Simulation summary

| Compound | Space group | Case | Method | Remark | Result |
|---|---|---|---|---|---|
| the reactant complex of the gas-phase oxygen transfer RhCl(PF3)2 + N2O → RhOCl(PF3)2 + N2 | - | singlet | ωB97M-V//ωB97X-D3(BJ) | not checked against measurements | enthalpy at 298 K with respect to the infinitely separated reactants -57.7 kJ mol⁻¹ |
| gallium zinc oxide (amorphous, 1 Ga per 2 Zn) | - | O atom (neighbours Ga at 1.96 Å (which has 4 O), Zn at 2.02 Å (4 O), Ga at 2.07 Å (4 O), Zn at 2.10 Å (4 O); 2.48 Å from the defect) at an O vacancy (charge +2; the missing O was bonded to 1 Ga and 3 Zn; nearest metals Ga at 2.1 Å, Zn at 2.3 Å, Zn at 2.4 Å, Zn at 2.5 Å and Zn at 3.2 Å) | DFT (r2SCAN) | not checked against measurements; a learned potential made the glass; without the cell's charged background, about 0.2 eV higher per unit of positive charge; with the core hole its sign may differ | initial-state O 1s binding energy relative to the average for oxygen in the defect-free film 1.13 eV; initial-state ΔBE(O 1s) vs. the same atom without the defect 1.24 eV |
| indium gallium oxide (amorphous, 1 In per 2 Ga) | - | In atom (with a share of the trapped electrons; neighbours O at 2.14, 2.18, 2.25 and 2.31 Å; nearest metal Ga at 2.71 Å; 1.82 Å from the defect) at an O vacancy (charge 0; the missing O was bonded to 1 In and 2 Ga; nearest metals Ga at 1.7 Å, In at 1.8 Å, Ga at 2.4 Å, Ga at 3.4 Å and Ga at 3.4 Å) | r²SCAN ΔSCF | not checked against measurements; a learned potential made the glass; it may ionize in a larger cell | In 3d core-level binding energy shift relative to the In average in the defect-free film -1.12 eV |
| vapor-phase oxidative addition (OA) step Ru(CO)3 + GeH4 → RuH(GeH3)(CO)3 | - | - | transition-state theory with Eckart tunneling on ωB97M-V//ωB97X-D3(BJ) | this method missed its lab check on rates; in ωB97M-V at 300 °C it's limited by collisions, so only an upper bound; overstated, as the saddle lies below the reactants; may be far slower at low pressure | base-10 logarithm of the limiting high-pressure rate constant k∞ in cm³ molecule⁻¹ s⁻¹ at 100 °C -9.5; base-10 logarithm of the limiting high-pressure rate constant k∞ in cm³ molecule⁻¹ s⁻¹ at 200 °C -9.5; base-10 logarithm of the limiting high-pressure rate constant k∞ in cm³ molecule⁻¹ s⁻¹ at 300 °C -9.4; base-10 logarithm of the limiting high-pressure rate constant k∞ in cm³ molecule⁻¹ s⁻¹ at 400 °C -9.4 |
| dangling bond on twofold Hf-coordinated O with H added near the interface between amorphous HfO2 and a MoS2 monolayer | - | 1.2 Å into the amorphous HfO2 from interface 2 | r²SCAN+rVV10 | one site in one model; a lower structure may be missing; not checked against measurements | energy of the passivation reaction with H2 molecules as the atom reservoir, Fermi level at the mid-gap of monolayer MoS2, exothermic < 0 -1.70 eV |
| the aqueous oxidation of the Si-Ge bond of Si(GeH3)3-GeH3 (a cluster model of SiGe) by H2O2 with HCl | - | 3 further explicit waters, etchant at 1 mol/L, its parts already together, one-step oxidation | LC-ωPBE-D3(BJ)/SMD//B3LYP-D4 | this method missed its lab check | Gibbs energy change ΔG for forming the prereaction complex from the separated reactants at 25 °C 26.7 kJ mol⁻¹; ΔGTS relative to separated reactants, Si-O formation, Ge-O formation, Si-Ge scission, O-O scission and transfer of 2 H, 25 °C 178.8 kJ mol⁻¹; relative Gibbs energy of the post-reaction complex (25 °C, separated reactants as zero) -384.5 kJ mol⁻¹ |
| SiC | P63mc | C on Si's site at the Si core of the basal 90° Shockley partial, 4H polytype, Burgers vector 1/3⟨1-100⟩, line along ⟨11-20⟩, glide plane (0001), core structure: glide set, with the double-period reconstruction, one defect per 12.3 Å of line | DFT (r2SCAN) | this method missed its lab check in Si | defect–dislocation binding energy for q = 0, positive for attraction 1.44 eV |
| bare (0001) β-Si3N4 | - | N atom (in C6H18N3Si; bonded to 2 C and Si, and to Si of the surface; N-C 1.49 Å, N-Si 2.09 Å, N-surface Si 1.80 Å) of reacted SiH(NMe2)3 (split into C6H18N3Si (on N and Si) and H (on N)), coverage 0.67 per nm² | HSE06 ΔSCF on r²SCAN+rVV10 geometries | not checked against measurements; the surface is metastable, as it has a lower form; other products may be lower | ΔBE(N 1s) vs. N bonded to 2 C and Si in SiH(NMe2)3(g) 1.22 eV |
| monoclinic InGaZnO4 (indium gallium zinc oxide) | #10 | complex formed by tungsten incorporated on the indium sublattice and lithium incorporated on the zinc sublattice, Ga and Zn ordered in rows, charge 0, spin 1, on the In site with 6 O at a mean 2.19 Å, about C1 symmetry, nucleus: Zn with 4 O at 1.96 to 2.03 Å, 3.55 Å from the atom with the most spin | r²SCAN on HSE06 geometries | sensitive to the k-mesh; the isotropic part lacks core polarization | isotropic hyperfine coupling constant of ⁶⁷Zn 3.63 MHz; ⁶⁷Zn dipolar hyperfine coupling T (A∥ = a_iso + 2T) 0.18 MHz |
| V_O with added H near the a-HfO2/a-InGaZnO4 interface | - | 0.8 Å into the amorphous InGaZnO4 from interface 1 | HISS | one site in one model; a metastable level in HSE06; the passivant doesn't stay bonded at the defect; includes a wider rearrangement of the stack; the same calculation in HSE06 missed its lab check | (+2/+1) charge transition level above the VBM of amorphous InGaZnO4 2.21 eV |
| diamond-cubic Ge | Fd-3m | N on Ge's site next to interstitial O, net spin 0 μB at charge +1 and 1 μB at charge 0 | HISS | one vibration describes it poorly; such values missed their lab check | Huang–Rhys factor on the q = +1 potential energy surface, starting from the q = 0 structure 19; effective phonon frequency ħΩ for charge state +1 in the +1/0 configuration coordinate diagram 20 meV; Huang–Rhys factor on the q = 0 potential energy surface, starting from the q = +1 structure 33; effective phonon frequency ħΩ for charge state 0 in the +1/0 configuration coordinate diagram 13 meV |
| CH3C(O)O + O → CH2C(O)O + OH reaction with all species adsorbed on Rh(100) | - | - | RPBE//rev-vdW-DF2 | not checked against measurements | ΔE_rxn (species adsorbed separately) 0.36 eV |
| amorphous 5:1:6 indium-gallium-zinc oxide | - | O atom (bonded to 2 In and 2 Zn; 3.80 Å from the defect) at interstitial H (charge -1; as H on metal; nearest metals Zn at 1.6 Å, In at 2.0 Å, Zn at 2.4 Å, Zn at 2.6 Å and Zn at 3.2 Å) | LAK on r²SCAN geometries | such values missed their lab check; a learned potential made the glass; usually not the lowest form at this charge; includes a lasting rearrangement of the glass | ¹⁷O C_Q 2.38 MHz |
| gas-phase dissociative electron attachment e⁻ + BCl2(StBu) → BCl(StBu) + Cl⁻ | - | - | CCSD(T)//ωB97X-D3(BJ) | not checked against measurements | thermodynamic threshold (T = 0 K) 1.38 eV |
| cubic ZrN (zirconium(III) nitride) | #225 | in compression along [110], other stresses relaxed | DFT (r2SCAN) | not checked against measurements; approximate; only a few wavevectors were tested | ideal strength (true stress, limited by elastic instability) 108.0 GPa; engineering compression strain at which the crystal first becomes unstable 20.4 % |
| single W atom adsorbed at the B step edge (triangular microfacet) of Ir(111) | - | - | transition-state theory on r²SCAN+rVV10 | this method missed its lab check on barriers; the search for paths was incomplete; the adatom is metastable, as it's lower once it enters or rearranges the surface; a saddle lies slightly off the traced path; the prefactor is assumed, and may be tenfold off | exchange rate per path for step descent at 25 °C 1.6e+06 s⁻¹; exchange rate per path for step descent at 100 °C 3e+07 s⁻¹; exchange rate per path for step descent at 250 °C 8.1e+08 s⁻¹; exchange rate per path for step descent at 400 °C 5e+09 s⁻¹ |
| α-aluminum(III) oxide | #167 | complex formed by lanthanum incorporated on the aluminum sublattice and lanthanum incorporated on the aluminum sublattice, charge +1, spin 1/2, about C1 symmetry, nucleus: O with 2 Al at 1.88 to 1.94 Å and 2 La at 2.20 to 2.41 Å, 2.16 Å from the atom with the most spin | r²SCAN on HSE06 geometries | - | ¹⁷O quadrupolar coupling constant CQ -5.43 MHz; spin-up minus spin-down electron count in the atom's Voronoi cell 0.355 electrons |
| ferroelectric Pca2_1 HfO2(001) film sandwiched between Ti-terminated TiN(111) electrodes under short-circuit conditions | - | 8 cation planes thick, rock-salt TiN strained to fit the film, abrupt single-domain model, polarization counted from cubic fluorite, with 1 O added for each outermost cation at its top interface, polarized toward the top interface | PBEsol on r²SCAN+rVV10 geometries | not checked against measurements | Ez in the film (+z along the out-of-plane polarization) -1.1 MV/cm |
| zinc-blende GaAs | F-43m | O on As's site next to Te on As's site, charge +1, spin 1/2, about C1 symmetry, nucleus: O with 3 Ga at 1.97 to 2.02 Å, part of the defect, 3.04 Å from the atom with the most spin | hybrid DFT (HSE06) | this charge is never the stable one | integrated p spin density inside the atomic PAW sphere 0.024 electrons |
| a Ge dangling bond (backed by two Si and one Ge) near the interface of SiO2 on relaxed Si0.5Ge0.5(001) | - | 0.5 Å into the Si0.5Ge0.5 from interface 2, total charge 0, reaction: Ge• + HCl → Ge-Cl + H | LC-ωPBE | one path at one site in one model; a route with other bond changes is lower; the released atom ends up bonded, not free; not checked against measurements | transition-state energy relative to the isolated neutral dangling bond and gas-phase HCl 1.90 eV |
| cubic ordered In0.75Al0.25As | #215 | niobium incorporated on the indium sublattice, an ordered alloy | r²SCAN+rVV10 with HSE06 band edges | - | zero-phonon line for hole capture in charge state 0 0.60 eV; Franck–Condon relaxation energy on hole trapping by the 0 charge state 0.11 eV; emission FWHM at 300 K for hole capture in charge state 0 0.18 eV |
| reaction Ir(acac)(CO)* → Ir(CO)* + acac* on Si-terminated IrSi(011) (axes b < a < c) | - | acac: acetylacetonate | harmonic transition-state theory on optB88-vdW//rev-vdW-DF2 | the same calculation in rev-vdW-DF2 missed its lab check on barriers; DFT didn't follow the whole path | 200 °C forward rate constant, log10(k/s⁻¹) 11.1; 300 °C forward rate constant, log10(k/s⁻¹) 11.4; 400 °C forward rate constant, log10(k/s⁻¹) 11.7; log10 of the reverse rate coefficient in s⁻¹ per surface site at 300 °C, for unit coverages of the reacting species 13.1 |
| wurtzite gallium mononitride | - | iron in an interstitial position, charge +3, 5 unpaired electrons, no free-carrier scattering, 1e20 defects/cm³, averaged over directions | PBEsol (partly with r²SCAN force constants) + T-matrix and Boltzmann transport | the same calculation in r2SCAN missed its lab check on dopants that give free carriers; the defect's scattering is probably a little low; leaves out scattering by the defect's spin or reorientation | lattice thermal conductivity κL at 300 K with the defect modeled as a massless force-constant perturbation 101 W/(m·K) |
| heterostructure of SiO2 on 4H-SiC with (1-100) substrate orientation | - | Si atom (bonded to 1 O at 1.76 Å and 3 C at 1.81 Å; 0.0 Å from the defect's centre; 0.6 Å into the 4H-SiC from the interface) at a Si dangling bond (backed by three C) (charge +1; 0.6 Å into the 4H-SiC from the interface) in a stack | HSE06 ΔSCF | atoms' shifts narrowly missed their lab check; one small model of the interface; the frozen core made Si's shifts 12% too large in test molecules | ΔEB(Si 2p) relative to the same atom in the defect-free system 2.01 eV |